formula	case	functional	remark	result
reaction Rh(cod)(Cp)* → Rh(cyclo[CH2CH2CHCHCH2CHCHCH])(Cp)* + H* on Rh(111) precovered with 7.6 O per nm²	1.57 nm² cell, cod: 1,5-cyclooctadiene	harmonic transition-state theory on r2SCAN+rVV10//rev-vdW-DF2	the same calculation in rev-vdW-DF2 missed its lab check on clean surfaces' barriers; the layer rearranges into a higher form than its reference, and a lower one may exist; the layer has a lower arrangement that the search missed; the search may have missed a lower arrangement of the layer; the slab's lower magnetic state isn't used; may be too fast, as any rise to the separated fragments isn't counted	200 °C forward rate constant, log10(k/s⁻¹) 4.9; 300 °C forward rate constant, log10(k/s⁻¹) 6.5; 400 °C forward rate constant, log10(k/s⁻¹) 7.6
breakdown of Ru(CO)5* into Ru(CO)4* and CO* on an Ru(0001) surface carrying a preadsorbed O layer of 5.0 atoms per nm²	surface cell area 1.59 nm²	harmonic transition-state theory on RPBE//rev-vdW-DF2	a ligand is bound by another atom than usual; an adsorbed state may be short-lived; may be too fast, as any rise to the separated fragments isn't counted	200 °C forward rate constant, log10(k/s⁻¹) 13.0; 300 °C forward rate constant, log10(k/s⁻¹) 13.0; 400 °C forward rate constant, log10(k/s⁻¹) 13.0
reaction Mo(CH2CHCH2)Cp(CO)2* + O* → Mo(CH2CHCH2)(CO)2* + cyclo[CH(O)CHCHCHCH]* on Mo(110) precovered with 9.1 O per nm²	surface cell area 1.75 nm²	harmonic transition-state theory on optB88-vdW//rev-vdW-DF2	the same calculation in rev-vdW-DF2 missed its lab check on clean surfaces' barriers; the layer rearranges into a higher form than its reference, and a lower one may exist; the barrier may be too low, as DFT didn't follow the whole path; only an estimate, as no saddle converged; may be too fast, as any rise to the separated fragments isn't counted	log10(k_f/s⁻¹) at 200 °C, per site at unit coverages -21.6; log10(k_f/s⁻¹) at 300 °C, per site at unit coverages -15.3; log10(k_f/s⁻¹) at 400 °C, per site at unit coverages -10.9
reaction IrCp(CO)2* → IrCp(CO)* + CO* on Ir(211) precovered with 1.6 (Cp) per nm²	surface cell area 1.82 nm²	harmonic transition-state theory on r2SCAN+rVV10//rev-vdW-DF2	the same calculation in rev-vdW-DF2 missed its lab check on clean surfaces' barriers; may be too fast, as any rise to the separated fragments isn't counted	200 °C forward rate constant, log10(k/s⁻¹) 12.5; 300 °C forward rate constant, log10(k/s⁻¹) 12.5; 400 °C forward rate constant, log10(k/s⁻¹) 12.6; common logarithm of the reaction probability per surface collision from the gas phase at 300 °C, layer blocking not included 0.0
the reaction Ta(CH3C(CH2)(CH3)N)(N(CH3)2)3* → Ta(N(CH3)2)3* + CH3C(CH2)(CH3)N* on N-terminated ε-TaN(10-11)	-	harmonic transition-state theory on optB88-vdW//rev-vdW-DF2	the same calculation in rev-vdW-DF2 missed its lab check on barriers	200 °C forward rate constant, log10(k/s⁻¹) -3.6; 300 °C forward rate constant, log10(k/s⁻¹) -0.8; 400 °C forward rate constant, log10(k/s⁻¹) 1.3; log10 of the reverse rate constant in s⁻¹ at 300 °C, per site at unit coverages -11.7
PtO(CH2CHCH2)* → Pt(CH2CHCH2)* + O* on Pt(111)	-	harmonic transition-state theory on optB88-vdW//rev-vdW-DF2	the same calculation in rev-vdW-DF2 missed its lab check on barriers	200 °C forward rate constant, log10(k/s⁻¹) 12.4; 300 °C forward rate constant, log10(k/s⁻¹) 12.5; 400 °C forward rate constant, log10(k/s⁻¹) 12.5; log10 of the reverse rate constant in s⁻¹ at 300 °C, per site at unit coverages 8.3
reaction Sc(Me-amd)Cp2* → ScCp2* + Me-amd* on Al/Sc-terminated Al3Sc(111) precovered with 6.9 CH3 per nm²	2.03 nm² cell, Me-amd: N,N'-dimethylacetamidinate	harmonic transition-state theory on rev-vdW-DF2	this method missed its lab check on clean surfaces' barriers; the layer rearranges into a higher form than its reference, and a lower one may exist; DFT didn't follow the whole path; may be too fast, as any rise to the separated fragments isn't counted	200 °C forward rate constant, log10(k/s⁻¹) -18.2; 300 °C forward rate constant, log10(k/s⁻¹) -13.2; 400 °C forward rate constant, log10(k/s⁻¹) -9.7; common logarithm of the reaction probability per surface collision from the gas phase at 300 °C, layer blocking not included -26.7
reaction Co(tmeda)Cl* + Al(CH3)3Cl* → Co(tmeda)(CH3)Cl* + Al(CH3)2Cl* on Co(0001)	tmeda: tetramethylethylenediamine	harmonic transition-state theory on RPBE//rev-vdW-DF2	a pose with a barely broken bond is lower; a bond is so stretched that an adsorbate may be little more than its pieces; the barrier may be far too high, as the path may not begin at the reactant's lowest pose; the path's real top is probably higher; only an estimate, as no saddle converged; a reactant or product has no intact minimum	log10(k_f/s⁻¹) at 200 °C, per site at unit coverages -2.2; log10(k_f/s⁻¹) at 300 °C, per site at unit coverages 0.1; log10(k_f/s⁻¹) at 400 °C, per site at unit coverages 1.8
dissociation of adsorbed CH3CH into CH3C* and H* on Al-terminated ZrAl3(110) (D0₂₃ structure)	-	harmonic transition-state theory on r2SCAN+rVV10//rev-vdW-DF2	the same calculation in rev-vdW-DF2 missed its lab check on barriers	200 °C forward rate constant, log10(k/s⁻¹) 1.3; 300 °C forward rate constant, log10(k/s⁻¹) 3.4; 400 °C forward rate constant, log10(k/s⁻¹) 4.9; log10 of the reverse rate constant in s⁻¹ at 300 °C, per site at unit coverages 6.6
reaction Ni(CH2CCH2)(Cp)* → Ni(Cp)* + CH2CCH2* on Ni-terminated δ-Ni2Si(100) (axes b < a < c)	-	harmonic transition-state theory on optB88-vdW//rev-vdW-DF2	the same calculation in rev-vdW-DF2 missed its lab check on barriers; an adsorbate's ring lies on the surface, and has nearly left its metal	200 °C forward rate constant, log10(k/s⁻¹) 8.9; 300 °C forward rate constant, log10(k/s⁻¹) 9.6; 400 °C forward rate constant, log10(k/s⁻¹) 10.1
reaction Ni(tmeda)Cl* → Ni(tmeda)* + Cl* on Al-terminated Ni2Al3(10-11)	tmeda: tetramethylethylenediamine	harmonic transition-state theory on optB88-vdW//rev-vdW-DF2	the same calculation in rev-vdW-DF2 missed its lab check on barriers	200 °C forward rate constant, log10(k/s⁻¹) 10.6; 300 °C forward rate constant, log10(k/s⁻¹) 10.9; 400 °C forward rate constant, log10(k/s⁻¹) 11.2; log10 of the reverse rate constant in s⁻¹ at 300 °C, per site at unit coverages 11.0
the reaction AlH(iPr-amd)* → Al(iPr-amd)* + H* on Al-terminated NiAl(100)	iPr-amd: N,N'-diisopropylacetamidinate	harmonic transition-state theory on rev-vdW-DF2	this method missed its lab check on barriers	200 °C forward rate constant, log10(k/s⁻¹) 1.2; 300 °C forward rate constant, log10(k/s⁻¹) 3.4; 400 °C forward rate constant, log10(k/s⁻¹) 5.0; log10 of the reverse rate constant in s⁻¹ at 300 °C, per site at unit coverages 3.3
SiH2Cl2(ads) → SiH2Cl(ads) + Cl(ads) on C54 TiSi2(111) (Si termination, C6H6 precoverage 1.7 nm⁻²)	surface cell area 1.82 nm²	harmonic transition-state theory on r2SCAN+rVV10//rev-vdW-DF2	the same calculation in rev-vdW-DF2 missed its lab check on clean surfaces' barriers; it may split as it lands; the saddle has no imaginary mode on a rigid slab	200 °C forward rate constant, log10(k/s⁻¹) 9.1; 300 °C forward rate constant, log10(k/s⁻¹) 9.8; 400 °C forward rate constant, log10(k/s⁻¹) 10.3
reaction Cu(Me-amd)* → Cu* + Me-amd* on Al-terminated θ-CuAl2(001) precovered with 16.4 H per nm²	1.46 nm² cell, Me-amd: N,N'-dimethylacetamidinate	harmonic transition-state theory on r2SCAN+rVV10//rev-vdW-DF2	the same calculation in rev-vdW-DF2 missed its lab check on clean surfaces' barriers; the surface itself rearranges; the layer rearranges into a higher form than its reference, and a lower one may exist; an adsorbed state may be short-lived; it may split as it lands; the saddle has no imaginary mode on a rigid slab; the search may have missed a lower arrangement of the layer; may include a further rebuilding of the surface; may be too fast, as any rise to the separated fragments isn't counted	200 °C forward rate constant, log10(k/s⁻¹) 11.6; 300 °C forward rate constant, log10(k/s⁻¹) 11.8; 400 °C forward rate constant, log10(k/s⁻¹) 12.0
reaction MoH2Cp2* → MoHCp2* + H* on Si-terminated tetragonal MoSi2(112) precovered with 6.1 Cl per nm²	surface cell area 1.65 nm²	harmonic transition-state theory on rev-vdW-DF2	this method missed its lab check on clean surfaces' barriers; the surface itself rearranges; includes a transfer of charge that depends on the cell, and is probably overstated; the layer rearranges into a higher form than its reference, and a lower one may exist; the search may have missed a lower arrangement of the layer; may include a further rebuilding of the surface; getting through the layer probably has a higher barrier; may be too fast, as any rise to the separated fragments isn't counted	200 °C forward rate constant, log10(k/s⁻¹) 7.8; 300 °C forward rate constant, log10(k/s⁻¹) 8.5; 400 °C forward rate constant, log10(k/s⁻¹) 9.0
elementary step Si3H8* → SiH3SiHSiH3* + H* on the Si termination of CoSi2(111) at 9.0 nm⁻² Cl precoverage	surface cell area 1.12 nm²	harmonic transition-state theory on rev-vdW-DF2	this method missed its lab check on clean surfaces' barriers; the surface itself rearranges; the layer rearranges into a higher form than its reference, and a lower one may exist; may include a further rebuilding of the surface	200 °C forward rate constant, log10(k/s⁻¹) -11.5; 300 °C forward rate constant, log10(k/s⁻¹) -7.6; 400 °C forward rate constant, log10(k/s⁻¹) -4.8; log10 of the reverse rate constant in s⁻¹ at 300 °C, per site at unit coverages 4.2; common logarithm of the reaction probability per surface collision from the gas phase at 300 °C, layer blocking not included -20.9
reaction Ru(Me-amd)2(CO)2* → Ru(Me-amd)(CO)2* + Me-amd* on Al-terminated RuAl(100) precovered with 4.3 C2H5 per nm²	1.61 nm² cell, Me-amd: N,N'-dimethylacetamidinate	harmonic transition-state theory on rev-vdW-DF2	this method missed its lab check on clean surfaces' barriers; the barrier may be too high, as the path starts above the reactants' lowest state; only an estimate, as no saddle converged; may be too fast, as any rise to the separated fragments isn't counted	200 °C forward rate constant, log10(k/s⁻¹) -9.8; 300 °C forward rate constant, log10(k/s⁻¹) -6.5; 400 °C forward rate constant, log10(k/s⁻¹) -4.2; common logarithm of the reaction probability per surface collision from the gas phase at 300 °C, layer blocking not included -19.0
HBr* → Br* + H* on tetragonal WSi2(112), Si termination, Br precoverage 6.4 nm⁻²	surface cell area 1.24 nm²	harmonic transition-state theory on rev-vdW-DF2	this method missed its lab check on clean surfaces' barriers; the surface itself rearranges; the layer has a lower arrangement that the search missed	200 °C forward rate constant, log10(k/s⁻¹) 8.1; 300 °C forward rate constant, log10(k/s⁻¹) 8.8; 400 °C forward rate constant, log10(k/s⁻¹) 9.3